First-principles data

When the acac-release step BH2OC(CH3)(CHC(CH3)(O))* ⟶ acac* + BH2* at the Rh(211) surface (acac: acetylacetonate) is calculated with r²SCAN+rVV10//rev-vdW-DF2 (remark: the same calculation in rev-vdW-DF2 missed its lab check; a lower, chelated state may have been missed; the slab's lower magnetic state isn't used), the intrinsic activation energy of the surface step, from the adsorbed reactant is 0.91 eV. When the splitting of an acac ligand from adsorbed Ir(acac)3, giving adsorbed Ir(acac)2 and co-adsorbed acac, on the iridium (211) surface precovered with 5.5 CH3 per square nanometre (1.82 nm² cell, acac: acetylacetonate) is calculated with optB88-vdW//rev-vdW-DF2 (remark: the same calculation in rev-vdW-DF2 missed its lab check on clean surfaces' barriers), the intrinsic activation energy of the surface step, from the adsorbed reactant is 2.53 eV and the transition-state energy relative to the gas-phase reactant is 1.18 eV. When the reaction Ru(CH2CHCHCH2)(PhEt)* → Ru(CH2CHCHCH2)* + PhEt* on Ru(10-15) precovered with 5.9 CO per nm² (1.69 nm² cell, PhEt: ethylbenzene) is calculated with r²SCAN+rVV10//rev-vdW-DF2 (remark: the same calculation in rev-vdW-DF2 missed its lab check on clean surfaces' barriers; an adsorbed state may be short-lived; the saddle is mainly another motion than the bond's breaking; the top lies below the separated reactants or products), the intrinsic activation energy of the surface step, from the adsorbed reactant is -0.02 eV.